Simulation summary

optB88-vdW//rev-vdW-DF2 gives Cl-precovered Ru(0001) (5.9 Cl per nm²) with adsorbed HCO (surface cell area 1.02 nm²) (remark: the same calculation in rev-vdW-DF2 missed its lab check on clean surfaces) a formation energy (against CH4(g), H2O(g) and H2(g)) of 1.28 eV.
HSE06 predicts that O-site F in amorphous Ga-Zn mixed oxide ([Ga]:[Zn] = 2:1) (average over 5 sites with 1 Ga and 1 Zn in the defect anion's first shell, εF at the CBM, chemical potentials ½E(F₂) and ½E(O₂)) (remark: a learned potential made the glass; not checked against measurements) has a formation energy (charge -1) of 0.72 eV.
r²SCAN+rVV10//rev-vdW-DF2 gives H* on Si-terminated TaSi₂(10-12) with Br preadsorbed at a coverage of 7.9 nm⁻² (surface cell area 1.53 nm²) (remark: the same calculation in rev-vdW-DF2 missed its lab check on clean surfaces; the surface itself rearranges; the layer has a lower arrangement that the search missed; may include a further rebuilding of the surface) a formation energy (against H2(g)) of -0.33 eV and a change in adsorption energy from the clean surface (positive if weaker) of 0.13 eV.
r²SCAN gives an O vacancy in amorphous In-W oxide (In:W = 5:1) (mean over sites, Fermi level at the conduction band minimum, against ½O2) (remark: a learned potential made the glass; not checked against measurements; single trapped electrons weren't searched, and may be lower in hybrids; at some sites another trap is over 1 eV lower) a formation energy (charge 0) of 3.75 eV.
optB88-vdW//rev-vdW-DF2 gives the C(CH₂C)CHCHCHCH ring adsorbed on Ir(100) (remark: the same calculation in rev-vdW-DF2 missed its lab check) a formation energy (against CH4(g) and H2(g)) of 4.87 eV.
HSE06 predicts that a near-interface interstitial O atom in the Al₂O₃-on-Al₀.₂₅Ga₀.₇₅N(0001) stack (0.5 Å into the Al0.25Ga0.75N from interface 1, the Ga face, (0001), of Al0.25Ga0.75N against Al2O3, bonded to 1 Al + 3 Ga at charge +2, bonded to 1 Al + 2 Ga at charge -2, Fermi level at the VBM of Al0.25Ga0.75N, against O2 molecules) (remark: one site in one model; includes a wider rearrangement of the stack; the defect moves or rebonds away from this site; its depth differs with its charge; not checked against measurements) has a formation energy (charge -2) of 6.98 eV.
r²SCAN gives substitutional nitrogen (N_O) near the interface in an amorphous SiO₂-on-InGaZnO₄ stack, both layers amorphous (2.5 Å into the amorphous InGaZnO4 from interface 1, at a site bonded to 1 Ga + 1 In + 1 Zn, Fermi level at the VBM of amorphous InGaZnO4, against N2 molecules and O2 molecules) (remark: one site in one model; a nearby site is lower; a lower state of another sort isn't counted; includes a wider rearrangement of the stack; not converged with the cell's size; not checked against measurements) a formation energy (charge +3) of 2.43 eV.
HISS gives an O vacancy holding one H in amorphous In2O3 (in cells of 150 atoms) (mean over sites, Fermi level at the conduction band minimum, against ½O2 and ½H2) (remark: a learned potential made the glass; not checked against measurements) a formation energy (charge +1) of 2.90 eV.
RPBE//rev-vdW-DF2 gives AlI₄ on the (001) face of Al/Cu-terminated η2-CuAl in the b < c < a setting (remark: the same calculation in rev-vdW-DF2 missed its lab check; some starts fell apart, so it may be short-lived) a formation energy (against Al(s), HI(g) and H2(g)) of -5.33 eV.
rev-vdW-DF2 gives SiH₂ on Si-terminated Mo₃Si(110) with 17.7 F atoms per nm² preadsorbed (surface cell area 1.35 nm²) (remark: this method missed its lab check on clean surfaces; the surface itself rearranges; the layer rearranges into a higher form than its reference, and a lower one may exist; an adsorbed state may be short-lived) a formation energy (against SiH4(g) and H2(g)) of 1.38 eV and a change in adsorption energy from the clean surface (positive if weaker) of 2.38 eV.
RPBE//rev-vdW-DF2 predicts that CH₃C(CH₃)NC(CH₂)NCH(CH₂)CH₂/NiSi(010) (Ni/Si-terminated, axis convention b < a < c) (remark: the same calculation in rev-vdW-DF2 missed its lab check; may include a sideways shift of the top layer, which this method favours) has a formation energy (against CH4(g), NH3(g) and H2(g)) of 9.98 eV.
HSE06 gives substitutional niobium (Nb_Hf) near the interface in an amorphous HfO₂-on-SiO₂ stack, both layers amorphous (0.2 Å into the amorphous HfO2 from interface 2, at a site bonded to 7 O, Fermi level at the VBM of amorphous HfO2, against bcc Nb and hcp Hf) (remark: one site in one model; not converged with the cell's size; a hybrid's energy for a metal is a doubtful reference; not checked against measurements) a formation energy (charge -1) of 7.28 eV and a formation energy (charge -2) of 12.02 eV.
RPBE//rev-vdW-DF2 predicts that Al(N(CH3)2)(Me-amd) adsorbed on Al/Cu-terminated θ-CuAl2(101) (Me-amd: N,N'-dimethylacetamidinate) (remark: the same calculation in rev-vdW-DF2 missed its lab check) has a formation energy (against Al(s), CH4(g), NH3(g) and H2(g)) of 5.92 eV.
rev-vdW-DF2 predicts that SiH₂Cl* on C₆H₆-precovered Si-terminated t-MoSi₂(112) (1.8 C₆H₆ per nm²) (surface cell area 1.65 nm²) (remark: this method missed its lab check on clean surfaces) has a formation energy (against SiH4(g), HCl(g) and H2(g)) of -1.54 eV.
r²SCAN gives Al on Hf's site near the interface of amorphous HfO2 on amorphous Al2O3 (5.5 Å into the amorphous HfO2 from interface 2, at a site bonded to 6 O, Fermi level at the VBM of amorphous HfO2, against fcc Al and hcp Hf) (remark: one site in one model; not checked against measurements) a formation energy (charge 0) of 4.22 eV and a formation energy (charge -1) of 4.41 eV.
RPBE//rev-vdW-DF2 gives SiF2CH3 adsorbed on Si/Ti-terminated C54-TiSi2(131) (axes a < b < c) (remark: the same calculation in rev-vdW-DF2 missed its lab check) a formation energy (against CH4(g), SiH4(g), HF(g) and H2(g)) of -2.56 eV.
HSE06 predicts that O-site F in amorphous Ga-Zn mixed oxide ([Ga]:[Zn] = 1:1) (O site originally coordinated by two Ga (1.85, 1.89 Å) and one Zn (1.97 Å), Fermi level at the CBM, referenced to ½F₂ and ½O₂) (remark: a learned potential made the glass; not checked against measurements; one site in one model; includes a lasting rearrangement of the glass) has a formation energy (charge -1) of 0.12 eV.
optB88-vdW//rev-vdW-DF2 predicts that SiH3SiHSiH3 adsorbed on Ru/Si-terminated CsCl-type RuSi(110) precovered with 2.1 tmm per nm² (0.97 nm² cell, tmm: trimethylenemethane) (remark: the same calculation in rev-vdW-DF2 missed its lab check on clean surfaces; the surface itself rearranges; a bond is so stretched that an adsorbate may be little more than its pieces; the layer rearranges into a higher form than its reference, and a lower one may exist) has a formation energy (against SiH4(g) and H2(g)) of -2.35 eV.
RPBE//rev-vdW-DF2 predicts that AlH(EtCp) adsorbed on Al-terminated NiAl(100) (remark: the same calculation in rev-vdW-DF2 missed its lab check; an adsorbate's ring lies on the surface, and has nearly left its metal; some starts fell apart, so it may be short-lived) has a formation energy (against Al(s), CH4(g) and H2(g)) of 7.17 eV.
r²SCAN predicts that Ga_As near the Al₂O₃/As-terminated GaAs(001) interface (9.4 Å into the GaAs from interface 2, the lower As-terminated (001) face of GaAs against Al2O3, at a site bonded to 4 Ga, Fermi level at the VBM of GaAs, against α-Ga and grey As) (remark: one site in one model; not converged with the cell's size; not checked against measurements) has a formation energy (charge +1) of 2.52 eV, a formation energy (charge 0) of 2.34 eV and a formation energy (charge -1) of 2.51 eV.
HSE06 gives interstitial O at the interface between SiO₂ and Si₀.₅Ge₀.₅(001) strained to the Si lattice (0.8 Å into the Si0.5Ge0.5 from interface 2, bonded to 2 Si at charge 0, bonded to 2 Si at charge -2, Fermi level at the VBM of Si0.5Ge0.5, against O2 molecules) (remark: one site in one model; the defect moves or rebonds away from this site; its depth differs with its charge; not checked against measurements) a formation energy (charge -1) of -1.01 eV and a formation energy (charge -2) of -0.30 eV.
HISS predicts that interstitial H near the interface of SiO2 on Si0.75Ge0.25(001) strained to Si (0.9 Å into the amorphous SiO2 from interface 2, bonded to 1 O at charge +1, bonded to 1 Si at charge -1, Fermi level at the VBM of Si0.75Ge0.25, against H2 molecules) (remark: one site in one model; a lower state of another sort isn't counted; not checked against measurements) has a formation energy (charge -1) of 2.29 eV.
HISS predicts that a Ga vacancy near the interface of pseudomorphic Al0.25Ga0.75N on GaN(0001) (4.2 Å into the GaN from interface 2, the N face, (000-1), of GaN against Al0.25Ga0.75N, at a site bonded to 4 N, Fermi level at the VBM of GaN, against α-Ga) (remark: one site in one model; a broken-symmetry spin state; a hybrid's energy for a metal is a doubtful reference; not checked against measurements) has a formation energy (charge +1) of 6.70 eV.
HISS gives oxygen interstitial near the heterointerface of an amorphous HfO₂ film on amorphous InGa₃Zn₂O₈ (1.0 Å into the amorphous InGa3Zn2O8 from interface 2, bonded to 1 Hf + 1 In + 2 O at charge +2, bonded to 2 Hf + 1 In at charge -2, Fermi level at the VBM of amorphous InGa3Zn2O8, against O2 molecules) (remark: one site in one model; not converged with the cell's size; not checked against measurements) a formation energy (charge +2) of -1.67 eV.